Q: What does rev-vdW-DF2 give for BH2F(a) → BHF(a) + H(a) on the Mo(110) facet (remark: not checked against measurements)?
A: The energy of reaction with all species adsorbed separately is -0.31 eV.